DFT results

SevenNet-l3i5 (machine-learned potential) run on TiCoIrAl (Pmmm), +1% biaxial strain in the (010) plane finished: volume = 14 Å³ per atom
DFT (r2SCAN) run on ScGaO₃ (P6₃cm, No. 185) finished: volume = 11 Å³ per atom